First-principles data

Q: What does r2SCAN give for a Cu dopant on a Ce site in ceria (CeO2) [Fm-3m, No. 225] (remark: this charge state isn't settled)?
A: The Bader charge of the Cu atom (defect charge +5) is 1.35 e, the Bader charge of the Cu atom (defect charge +2) is 1.33 e, the Bader charge of the Cu atom (defect charge -1) is 1.29 e, the Bader charge of the Cu atom (defect charge -2) is 1.16 e and the Bader charge of the Cu atom (defect charge -3) is 0.97 e.

Task: estimate the RPBE at r²SCAN's lattice result for P on Al's site in wurtzite AlN [P63mc] (charge 0, C3v symmetry, atom: the defect's P, with 3 N as neighbours).
Answer: single-atom (Einstein) wavenumber (stiffest axis, with all other atoms held) 460 cm-1

Task: estimate the PBEsol result for a cell of 16 CaO formula units in the NaCl structure with 1 Zn substituting for Ca (stress-free, space group Im-3m) (remark: not checked against measurements; functionals give different space groups).
Answer: calculated band gap 3.70 eV

Q: What does DD-PBE0 on HSE06 geometries give for a defect pair of Si at the Zr position and Ga at the Zr position (SiZr–GaZr) in monoclinic zirconia [P2₁/c] (spin-1/2 center with charge 0 and roughly C1 symmetry) (remark: a lower, rearranged state exists)?
A: The net spin on all the Ga atoms is 0.00 electrons, the net spin on all the O atoms is 1.02 electrons, the net spin on all the Si atoms is -0.01 electrons and the net spin on all the Zr atoms is -0.02 electrons.

Task: estimate the transition-state theory on r²SCAN+rVV10 result for the reaction Si-O + H2 → Si-H + H-O of one molecule with one Si-O bond in amorphous SiO2 of low density (at one 1.64 Å bond picked for a low product, with the attacked Si bonded to 4 O, and the leaving O to 2 Si at an angle of 134° to the bond) (remark: not checked against measurements; the glass is a bond-switching model; no tunnelling or back reaction).
Answer: log10 of the prefactor in s⁻¹ (including the zero-point term, 25 °C) 9.7, log10 of the rate constant in s⁻¹ (once the molecule is beside the bond, 400 °C) -8.3, log10 of the rate per bond in s⁻¹ (in equilibrium with the gas at 1 bar, 400 °C) -11.1, log10 of the prefactor in s⁻¹ (including the zero-point term, 400 °C) 9.7, log10 of the rate constant in s⁻¹ (once the molecule is beside the bond, 900 °C) -0.8 and log10 of the rate per bond in s⁻¹ (in equilibrium with the gas at 1 bar, 900 °C) -3.6

Q: What does HSE06 on r²SCAN geometries give for the recoil ejection of Si from the surface of 4H-SiC(0001̄) with each top-layer C atom saturated by one H (Si sitting 1.70 Å below the top atom, 4-fold coordinated to substrate C, kicked straight out along the normal, lateral cell area 0.98 nm², 0 K) (remark: not checked against measurements)?
A: The frozen-atom removal energy (to take neutral Si far away with every atom frozen) is 13.70 eV.

Task: estimate the ωB97M-V//ωB97X-D3(BJ) result for gaseous SbCl3(SMe2) (name: trichloro(dimethyl sulfide)antimony).
Answer: change in the cation's energy on relaxing from the neutral's geometry (the cation is in loosely held pieces) -0.63 eV and change in the anion's energy on relaxing from the neutral's geometry -1.49 eV

Q: What does optB88-vdW//rev-vdW-DF2 give for the dissociation of adsorbed MoBr into adsorbed Mo and Br on Mo(111) (remark: the same calculation in rev-vdW-DF2 missed its lab check; only an estimate, as no saddle converged)?
A: The activation barrier from the adsorbed reactant is 0.30 eV.

Q: What does r2SCAN give for an O atom (neighbours Zn at 1.83 Å (which has 3 O), Zn at 1.95 Å (5 O), Zn at 1.97 Å (4 O); 2.78 Å from the defect) at interstitial H (charge -1; as H on metal; nearest metals In at 1.8 Å, In at 2.7 Å, Zn at 2.8 Å, Zn at 2.9 Å and Zn at 3.5 Å) in a-In–Ga–Zn–O with cation ratio In:Ga:Zn = 2:1:1 (remark: not checked against measurements; a learned potential made the glass; usually not the lowest form at this charge; without the cell's charged background, about 0.2 eV higher per unit of positive charge; with the core hole its sign may differ)?
A: The initial-state O 1s binding-energy shift (relative to its element's mean in the defect-free film) is -0.62 eV and the initial-state O 1s binding-energy shift (relative to the same atom without the defect) is -0.58 eV.

Q: What does r²SCAN+rVV10 give for a zero-bias MIM junction of FE HfO₂(001) (Pca2_1) with W(110) on both sides (8 cation planes thick, bcc W strained to fit the film, abrupt single-domain model, polarization counted from cubic fluorite, with 1/2 N added for each outermost cation at its top interface, polarized away from the top interface, planes counted from the interface that the polarization points away from) (remark: not checked against measurements)?
A: The density of states at the Fermi level in cation plane 1 is 0.069 per eV per cation, the density of states at the Fermi level in cation plane 2 is 0.0039 per eV per cation, the density of states at the Fermi level in cation plane 3 is 0.00016 per eV per cation, the density of states at the Fermi level in cation plane 4 is 1.5e-05 per eV per cation, the density of states at the Fermi level in cation plane 5 is 5.2e-05 per eV per cation and the density of states at the Fermi level in cation plane 6 is 0.00065 per eV per cation.

Task: estimate the rev-vdW-DF2 result for an ordered monolayer of the carboxylic acid C13H26O2 (R-COOH → RCOO* + H*, R = dodecyl, H* on a surface anion) on bare wurtzite ZnO(10-10) (remark: this kind of calculation missed its lab check).
Answer: packing density with the lowest energy per molecule (out of 2.98, 3.98 and 4.47) 2.98 molecules/nm²

Q: What does r²SCAN+rVV10//rev-vdW-DF2 give for Cp adsorbed on Si-terminated HfSi(210) (axes b < c < a) (remark: the same calculation in rev-vdW-DF2 missed its lab check)?
A: The formation energy (against CH4(g) and H2(g)) is 5.13 eV.

Task: estimate the r²SCAN+rVV10 result for 9.3 S-for-O substitutions per nm² on initially bare bixbyite Y₂O₃(111) (surface unit cell of 1.94 nm²) (remark: a rebuilt layer, which a real surface needn't reach).
Answer: mean Bader charge before the modification (lifted surface Y bonded to 3 S of the added atoms) 2.19 e, mean Bader charge after the modification (lifted surface Y bonded to 3 S of the added atoms) 2.05 e, mean length of the intact back bonds to O before the modification (lifted surface Y bonded to 3 S of the added atoms) 2.232 Å and mean length of the intact back bonds to O after the modification (lifted surface Y bonded to 3 S of the added atoms) 2.054 Å

Q: What does RPBE//r²SCAN+rVV10 give for the reaction N2H4(g) → NH2* + NH2* (dissociative adsorption; NH2 goes to the Ga atom and NH2 to the N atom) at two bonded surface atoms (bare Ga and bare N) on clean GaN (101̄0) (surface cell area 1.32 nm²) (remark: not checked against measurements)?
A: The adsorption energy before reaction (negative if bound) is -1.23 eV and the reaction energy (from the separated reactants to the product) is -1.18 eV.

Task: estimate the r²SCAN+rVV10 on rescaled r²SCAN geometries result for Br bound to the Ti vacancy in TiSi₂ (titanium disilicide) [Cmcm] (remark: not checked against measurements; the lowest interstitial has a host atom off its site, which may take a high barrier to reach).
Answer: log10 of the vacancies per host atom needed to trap half of the Br (100 °C) -42.7, log10 of the vacancies per host atom needed to trap half of the Br (400 °C) -23.7 and log10 of the vacancies per host atom needed to trap half of the Br (800 °C) -15.0

Q: What does r²SCAN+rVV10 give for a surface Ni atom (bonded to 4 Si, and to S of the adsorbate; 0.3 Å above the adsorbate-free surface's top heavy atom) beside intact adsorbed BuSH on clean NiSi(010) (Pnma setting, b the shortest axis) (0.89 nm⁻² coverage) (remark: the thin slab distorts; the surface is metastable, as it has a lower form; at best metastable, as a reacted form is lower)?
A: The shortest bond length Ni-Si is 2.25 Å, the longest bond length Ni-Si is 2.36 Å and the bond length Ni-S (to the adsorbate) is 2.25 Å.